When Sn2LaKO6 (space group No. 123) (+1.2% uniaxial strain along [100]) is calculated with HSE06@PBE, the calculated minimum direct band gap is 3.671 eV. We ran evGW0@PBEsol on Ba3As2Sb (space group No. 189) and found that its calculated minimum direct band gap is 1.187 eV.